Calculated properties

- titanium tribromide (TiBr$_{3}$), Ti-site Pb ($\mathrm{Pb_{Ti}}$) in a sheet, 1/8 substitution: revPBE net spin magnetic moment per cell 6 μ_B, maximum site-projected spin moment 0.737 μ_B
- WMoSe$_{3}$Te (space group #156), neutral W-site vacancy ($\mathrm{V_{W}}$), periodic cell with 24 atoms: DFT (PBEsol) net spin magnetic moment per cell 0.000 μ_B, maximum site-projected spin moment 0.000 μ_B
- Li$_{4}$Mg$_{2}$SiSn (space group #35), neutral Si-site vacancy ($\mathrm{V_{Si}}$), periodic cell with 32 atoms: DFT (PBEsol) (remark: doubtful: the moment doesn't fit the electron count, so bands are partly filled on this k-mesh) net spin magnetic moment per cell 0.733 μ_B, maximum site-projected spin moment 0.011 μ_B
- yttria (Y$_{2}$O$_{3}$) (space group #191), neutral O-site vacancy ($\mathrm{V_{O}}$), periodic cell with 30 atoms: DFT-LDA (remark: doubtful: the moment doesn't fit the electron count, so bands are partly filled on this k-mesh) net spin magnetic moment per cell 0.538 μ_B, maximum site-projected spin moment 0.152 μ_B
- zinc blende indium antimonide, neutral Sb antisite on the In site ($\mathrm{Sb_{In}}$), periodic cell with 32 atoms: DFT (PBE) (remark: doubtful: the moment doesn't fit the electron count, so bands are partly filled on this k-mesh) net spin magnetic moment per cell 0.748 μ_B, maximum site-projected spin moment 0.057 μ_B
- ScGaAl$_{2}$N$_{4}$ (space group #25), Al-site Cd ($\mathrm{Cd_{Al}}$) (site 3 of 4), 25% Cd-doped: DFT (PBEsol) (remark: doubtful) net spin magnetic moment per cell 0.182 μ_B, maximum site-projected spin moment 0.039 μ_B
- MgCdZnO$_{3}$ (space group #8), Zn-site Ni ($\mathrm{Ni_{Zn}}$), 1/6 substitution: HSE06 hybrid DFT net spin magnetic moment per cell 2 μ_B, maximum site-projected spin moment 1.643 μ_B
- Ba$_{2}$LaTaO$_{6}$ (space group #148), neutral Ta interstitial ($\mathrm{Ta_{i}}$), periodic cell with 30 atoms: r²SCAN+D3(BJ) net spin magnetic moment per cell 1 μ_B, maximum site-projected spin moment 0.178 μ_B
- manganese(II) oxide (MnO) (space group #166), neutral O interstitial ($\mathrm{O_{i}}$), periodic cell with 28 atoms: r2SCAN meta-GGA net spin magnetic moment per cell 2 μ_B, maximum site-projected spin moment 4.449 μ_B
- GaSc$_{2}$N$_{3}$ (space group #156), neutral Ga-site vacancy ($\mathrm{V_{Ga}}$) (site 1 of 2), periodic cell with 36 atoms: r²SCAN+rVV10 net spin magnetic moment per cell 3 μ_B, maximum site-projected spin moment 0.636 μ_B
- GaBSb$_{2}$ (space group #115), neutral Sb antisite on the Ga site ($\mathrm{Sb_{Ga}}$), periodic cell with 64 atoms: r²SCAN+D3(BJ) (remark: doubtful) net spin magnetic moment per cell 0.214 μ_B, maximum site-projected spin moment 0.011 μ_B
- SnSi$_{3}$ (space group #115), neutral Si-site vacancy ($\mathrm{V_{Si}}$) (next to 2 Si and 2 Sn), periodic cell with 32 atoms: DFT (PBE) (remark: doubtful) net spin magnetic moment per cell 0.494 μ_B, maximum site-projected spin moment 0.045 μ_B
- Al$_{3}$PAs$_{2}$ (space group #156), neutral Al-site vacancy ($\mathrm{V_{Al}}$) (site 1 of 6), periodic cell with 36 atoms: DFT (PBE) (remark: doubtful: the moment doesn't fit the electron count, so bands are partly filled on this k-mesh) net spin magnetic moment per cell 1.494 μ_B, maximum site-projected spin moment 0.192 μ_B
- SiGe$_{5}$N$_{8}$ (space group #6), neutral N-site vacancy ($\mathrm{V_{N}}$) (site 7 of 8), periodic cell with 28 atoms: DFT-LDA (remark: doubtful) net spin magnetic moment per cell 0.079 μ_B, maximum site-projected spin moment 0.011 μ_B
- MoSeTe (space group #187), Se-site N ($\mathrm{N_{Se}}$), 1/8 substitution: optB88-vdW (remark: doubtful: the moment doesn't fit the electron count, so bands are partly filled on this k-mesh) net spin magnetic moment per cell 0.708 μ_B, maximum site-projected spin moment 0.146 μ_B
- NbCoSn (space group #119), neutral Co-site vacancy ($\mathrm{V_{Co}}$), biaxially strained by -1.5% in the (001) plane, cell of 24 atoms: DFT (PBEsol) (remark: doubtful: the moment doesn't fit the electron count, so bands are partly filled on this k-mesh) net spin magnetic moment per cell 0.701 μ_B, maximum site-projected spin moment 0.121 μ_B
- InCrO$_{2}$Cl$_{2}$ (space group #25), Cr-site Sn ($\mathrm{Sn_{Cr}}$), 1/4 substitution: DFT-LDA net spin magnetic moment per cell 8 μ_B, maximum site-projected spin moment 2.978 μ_B
- Li$_{5}$SbO$_{5}$ (space group #12), neutral H interstitial ($\mathrm{H_{i}}$), periodic cell with 44 atoms: PBE+D3 (remark: doubtful: the moment doesn't fit the electron count, so bands are partly filled on this k-mesh) net spin magnetic moment per cell 0.778 μ_B, maximum site-projected spin moment 0.406 μ_B
- sodium ferrate (Na$_{2}$FeO$_{4}$) (space group #63), Na-site Mg ($\mathrm{Mg_{Na}}$) (6-fold site), 25% Mg-doped: r²SCAN+rVV10 net spin magnetic moment per cell 5 μ_B, maximum site-projected spin moment 1.731 μ_B
- Ca$_{2}$BiNbO$_{6}$ (space group #38), Nb-site W ($\mathrm{W_{Nb}}$), 1/4 substitution: DFT (PBE) net spin magnetic moment per cell 1 μ_B, maximum site-projected spin moment 0.226 μ_B
- low quartz (silica), O-site N ($\mathrm{N_{O}}$), 1/18 substitution: DFT (PBEsol) net spin magnetic moment per cell 1 μ_B
- Si$_{5}$GeN$_{8}$ (space group #9), Si-site Ga ($\mathrm{Ga_{Si}}$) (site 2 of 5), 1/10 substitution: mBJ net spin magnetic moment per cell 1 μ_B, maximum site-projected spin moment 0.551 μ_B
- In5AlSb6 (space group Pmm2), neutral Sb vacancy (site 2 of 4), 24-atom cell: r²SCAN+rVV10 (remark: doubtful) net spin magnetic moment per cell 0.444 μ_B, maximum site-projected spin moment 0.056 μ_B
- TaNb$_{2}$P$_{3}$ (space group #8), neutral Nb-site vacancy ($\mathrm{V_{Nb}}$) (site 2 of 4), periodic cell with 36 atoms: DFT (PBEsol) (remark: doubtful) net spin magnetic moment per cell 0.007 μ_B, maximum site-projected spin moment 0.001 μ_B
- rhombohedral BaTiO3 (space group R3m), neutral Ba vacancy, 35-atom cell: DFT (PBEsol) (remark: doubtful: the moment doesn't fit the electron count, so bands are partly filled on this k-mesh) net spin magnetic moment per cell 1.7 μ_B, maximum site-projected spin moment 0.093 μ_B
- Bi$_{2}$In$_{2}$As$_{3}$Br$_{3}$, neutral Br-site vacancy ($\mathrm{V_{Br}}$) (site 1 of 3) in a sheet, periodic cell with 20 atoms: DFT-LDA (remark: doubtful) net spin magnetic moment per cell 0.297 μ_B, maximum site-projected spin moment 0.042 μ_B
- 4H-silicon carbide (space group #186), C-site N ($\mathrm{N_{C}}$) (site 2 of 2), 6.25% N-doped: DFT-LDA (remark: doubtful) net spin magnetic moment per cell 0.000 μ_B, maximum site-projected spin moment 0.000 μ_B
- RbAuSe (space group #63), neutral Au antisite on the Se site ($\mathrm{Au_{Se}}$), biaxially strained by +1.6% in the (100) plane, cell of 24 atoms: PBE+D3(BJ) (remark: doubtful) net spin magnetic moment per cell 1 μ_B
- LaYP$_{2}$O$_{8}$ (space group #119), P-site Ge ($\mathrm{Ge_{P}}$) (site 1 of 2), 25% Ge-doped: DFT (PBEsol) (remark: doubtful: the moment doesn't fit the electron count, so bands are partly filled on this k-mesh) net spin magnetic moment per cell 0.763 μ_B, maximum site-projected spin moment 0.088 μ_B
- MoSTe (space group #156), S-site N ($\mathrm{N_{S}}$) (site 4 of 4), 25% N-doped: r²SCAN+rVV10 (remark: doubtful) net spin magnetic moment per cell 0.285 μ_B, maximum site-projected spin moment 0.088 μ_B
- MnSb$_{2}$Se$_{4}$ (space group #12), Sb-site Ti ($\mathrm{Ti_{Sb}}$) (5-fold site), 12.5% Ti-doped: rev-vdW-DF2 (remark: doubtful: the moment doesn't fit the electron count, so bands are partly filled on this k-mesh) net spin magnetic moment per cell 20.75 μ_B, maximum site-projected spin moment 4.189 μ_B
- NaLiC2 (space group C2), Ba substituting for Na (14-fold site), 1 in 6: DFT (PBEsol) net spin magnetic moment per cell 0.972 μ_B, maximum site-projected spin moment 0.132 μ_B